DFT results

SevenNet-0 (machine-learned potential) gives neutral V_Ga (site 3 of 6) in Ga6AlP6As (R3m, no. 160) (42-site supercell, all Δμ = 0 relative to the elemental phases) a formation energy E_f of 2.82 eV. MACE-MPA-0 (machine-learned potential) predicts that a neutral Y vacancy in Y2PdGa7 (P-4m2) (30-atom cell, from the pure elements) has a formation energy E_f of 2.77 eV. AM05 predicts that neutral Au_Ni (site 2 of 3) in Ni3Au3InSn5 (P3m1, no. 156) (36-site supercell, all Δμ = 0 relative to the elemental phases) (remark: doubtful: it includes the strain energy of another functional's geometry) has a formation energy E_f of 0.43 eV. DFT-r2SCAN gives a neutral Hf-on-Ti antisite in HfTiMo2N4 (C2/m) (32-atom cell, from the pure elements) a formation energy E_f of 0.74 eV. r²SCAN+rVV10+SOC gives neutral Ag_La in La2Ag3InAl4 (P-4m2, no. 115) (30-site supercell, all Δμ = 0 relative to the elemental phases) (remark: doubtful: it includes the strain energy of another functional's geometry) a formation energy E_f of 3.81 eV. DFT-HSE06 gives neutral V_H in Cs2PdH2 (Pnnm, no. 58) (30-site supercell, all Δμ = 0 relative to the elemental phases) (remark: doubtful: it includes the strain energy of another functional's geometry) a formation energy E_f of 1.38 eV. BEEF-vdW gives neutral V_Ti (11-fold site) in Ti5Ni4P4 (P-1, no. 2) (26-site supercell, all Δμ = 0 relative to the elemental phases) (remark: doubtful: it includes the strain energy of another functional's geometry) a formation energy E_f of 3.09 eV. PET-MAD-S 1.6+D3(BJ) (machine-learned potential) gives a neutral Ge-on-Cd antisite in Cd2GeSe4 (I-42m) (35-atom cell, from the pure elements) a formation energy E_f of 1.99 eV. PET-OMAD-S (machine-learned potential) gives neutral V_Te in PtGeTe (Pca2_1, no. 29) (24-site supercell, all Δμ = 0 relative to the elemental phases) a formation energy E_f of 2.39 eV. PET-OMat-S (machine-learned potential) gives a neutral H interstitial in TiPd4Au3 (I4/mmm) (32-atom cell, from the pure elements) a formation energy E_f of 0.39 eV. r²SCAN+rVV10+SOC gives neutral Te_i in ordered Mg0.125Zn0.875Se0.125Te0.875 (Cm, no. 8) (32-site supercell, all Δμ = 0 relative to the elemental phases) (remark: doubtful: it includes the strain energy of another functional's geometry) a formation energy E_f of 2.54 eV. DFT-PBEsol gives a neutral Co-on-Ti antisite in TiMoCo6 (Pmm2) (32-atom cell, from the pure elements) a formation energy E_f of 1.42 eV.